{"compound": "Ni4MgGe", "space_group": "P-6m2, no. 187", "method": "vdW-DF", "DOS within ~0.2 eV of EF [states/eV per atom]": 0.698}
{"compound": "Fe3Co7", "space_group": "Amm2, no. 38", "system": "-1% biaxial strain in the (001) plane", "method": "PBEsol", "DOS within ~0.2 eV of EF [states/eV per atom]": 1.321, "largest on-site spin moment [Bohr magnetons]": 2.271, "average in-plane normal stress (+ tensile, − compressive) [GPa]": -3.328}